Crystal & Space group & Case & Theory & Lowest optical phonon at the zone centre (negative if imaginary) [cm⁻¹] \\
\hline
Mg$_{2}$Cd$_{2}$ZnS$_{5}$ & No. 44 & - & PET-OMat-S (machine-learned potential) & 44.48 \\
Ti$_{2}$RuNiP$_{2}$ & No. 122 & - & MACE-MPA-0 (machine-learned potential) & 115.2 \\
C$_{4}$HClN$_{2}$S$_{2}$ & No. 14 & at 1.5 GPa & PET-OMat-S+D3(BJ) (machine-learned potential) & 46.10 \\
strontium plumbate & No. 140 & - & PBEsol & -125.9 \\